{"formula": "W2VN3", "sg": "P-6m2, No. 187", "xc": "rSCAN", "formation energy per atom [eV per atom]": -0.62}
{"formula": "FeCuGe2O6", "sg": "C222, No. 21", "xc": "PBE+U", "formation energy per atom [eV per atom]": -1.67}
{"formula": "NbWB4", "sg": "P-6m2", "xc": "optB86b-vdW", "remark": "doubtful: it includes the strain energy of another functional's geometry", "formation energy per atom [eV per atom]": -0.49}
{"formula": "NbTiPb2O6", "sg": "P4/mmm, No. 123", "xc": "PBEsol", "remark": "doubtful: it includes the strain energy of another functional's geometry", "formation energy per atom [eV per atom]": -2.31}
{"formula": "ZnPbSe2", "sg": "P3m1, No. 156", "xc": "optB88-vdW", "formation energy per atom [eV per atom]": -0.52}
{"formula": "TaW2MoSi8", "sg": "P2/m", "xc": "LDA", "remark": "doubtful: it includes the strain energy of another functional's geometry", "formation energy per atom [eV per atom]": -0.47}
{"formula": "GaN", "sg": "P6_3/mmc, No. 194", "experiment": "GaN (P63mc): formation enthalpy -37.7 kcal/mol (standard heat of formation extracted from N2 equilibrium pressure curve, equilibrium N2 pressure)", "xc": "PET-MAD-S 1.6+D3(BJ) (machine-learned potential)", "formation energy per atom [eV per atom]": -0.13}
{"formula": "PbNa2PBr", "sg": "Cmmm, No. 65", "xc": "PBE", "formation energy per atom [eV per atom]": -0.47}
{"formula": "Hg2STe", "sg": "P-4m2, No. 115", "xc": "PBE", "formation energy per atom [eV per atom]": -0.19}
{"formula": "Ag2Mg2CO", "sg": "R3m", "xc": "PBEsol", "formation energy per atom [eV per atom]": -0.19}
{"formula": "W3MoO12", "sg": "Pmm2", "xc": "PBEsol", "formation energy per atom [eV per atom]": -2.14}
{"formula": "Ti2PbSrO6", "sg": "Pmm2, No. 25", "xc": "PBEsol", "formation energy per atom [eV per atom]": -2.82}